Ti2MnCo in P4/mmm by DFT-PBE → density of states within about 0.2 eV of the Fermi energy 0.458 states/eV per atom, ⟨v_F⟩ 2.600 10⁵ m/s
Y2In2Ga3AlN8 in Pm by LAK → reciprocal of the direction-averaged inverse hole effective mass 0.880 m_0